First-principles data

Within HSE06, the silicon self-interstitial (Si_{i}) in γ-Y2Si2O7 is found to have a transition level (0/-2) above Ev of 5.13 eV and a transition level (0/-2) below Ec of 1.60 eV.